Simulation summary

ordered Ca0.5Sr0.5SnO3 (No. 225) | MACE-MPA-0+D3(BJ) (machine-learned potential) | lowest optical phonon at the zone centre (negative if imaginary): -221.8 cm⁻¹
YBiCr2O6 (No. 146) | PET-OMat-S (machine-learned potential) | lowest optical phonon at the zone centre (negative if imaginary): 103.8 cm⁻¹
ordered Sn0.5Ge0.5Te (No. 8) | PBE | lowest optical phonon at the zone centre (negative if imaginary): 60.98 cm⁻¹
ordered Si0.5Ge0.25Sn0.25 (No. 156), uniaxial strain ε = -2.25% along [1-100] | PET-OMAD-S (machine-learned potential) | lowest optical phonon at the zone centre (negative if imaginary): 47.08 cm⁻¹
Al2Cu (No. 123) | EAM (force field) | lowest optical phonon at the zone centre (negative if imaginary): 77.69 cm⁻¹
Bi2S3 (R-3m) | LDA | lowest optical phonon at the zone centre (negative if imaginary): 49.88 cm⁻¹
fluorite-type CoSi2 | PET-MAD-S 1.6 (machine-learned potential) | lowest optical phonon at the zone centre (negative if imaginary): 302.3 cm⁻¹
GeSi5 (No. 44), under uniaxial strain of +3% in the [001] direction, other dimensions fixed | Tersoff (force field) | lowest optical phonon at the zone centre (negative if imaginary): 170.1 cm⁻¹